Computed values

Task: estimate the PBEsol on HSE06 geometries result for a substitutional Ag atom (Ag(Si)) in diamond cubic silicon (#227) (charge -1, spin 1, about C3v symmetry, nucleus: Ag with 4 Si at 2.41 to 2.46 Å, part of the defect and with the most spin) (remark: transition-metal guests' couplings missed their lab check; the ground state is unsure; the orbital term is left out, and may be large).
Answer: ¹⁰⁷Ag dipolar hyperfine coupling T (A_∥ = a_iso + 2T) 7.07 MHz

Task: estimate the DD-PBE0 on HSE06 geometries result for an Ag atom occupying a Zn lattice site (Ag(Zn)) in zincite (zinc(II) oxide) (charge +1, spin 1, about Cs symmetry, nucleus: Ag with 4 O at 2.08 to 2.13 Å, part of the defect and with the most spin) (remark: transition-metal guests' couplings missed their lab check; the orbital term is left out, and may be large).
Answer: ¹⁰⁷Ag dipolar hyperfine coupling T (A_∥ = a_iso + 2T) -4.09 MHz